Simulation summary

pristine Pt(111), one impact of a neutral 14.3 eV Xe atom, incidence angle 45° from the surface normal, impact parameters 0.94 and 1.90 Å to two top-layer Pt atoms, slab at 0 K, depth measured from the topmost host atom, positive inward by r²SCAN molecular dynamics (remark: one trajectory, not a mean) => E_kin,slab(t = 1.3 fs) 0.00 eV, E_kin,slab(t = 16.5 fs) 0.00 eV, E_kin,slab(t = 30.6 fs) 0.00 eV, E_kin,slab(t = 44.7 fs) 0.00 eV, E_kin,slab(t = 59 fs) 0.01 eV, E_kin,slab(t = 74 fs) 0.24 eV
MoO(NH)(OH)Cl2* → MoO(NH)Cl2* + OH* on the Mo/N-terminated β-Mo2N(001) surface by harmonic transition-state theory on rev-vdW-DF2 (remark: this method missed its lab check on barriers) => log10 of the rate constant of the forward reaction in s⁻¹ at 200 °C 6.6, log10 of the rate constant of the forward reaction in s⁻¹ at 300 °C 7.7, log10 of the rate constant of the forward reaction in s⁻¹ at 400 °C 8.5, common logarithm of the rate constant of the back reaction in s⁻¹ per site, at 300 °C and unit coverages 4.6
S at the Σ7 (321)[-111] symmetric tilt grain boundary in fcc Ir, one solute atom per 0.83 nm² by PBEsol (remark: only its sign in r2SCAN was checked against measurements) => ΔW_sep per solute atom (Rice-Wang), solute at the most stable site of either fracture surface, negative for embrittlement -2.91 eV
WO3 (P21/c), interstitial K, with the pure elements as reservoirs by r²SCAN with HSE06 band edges (remark: a lower state may be missing; not checked against measurements) => E_form (E_F at midgap) -3.23 eV, energetically most favorable charge state, Fermi level halfway between VBM and CBM 1 e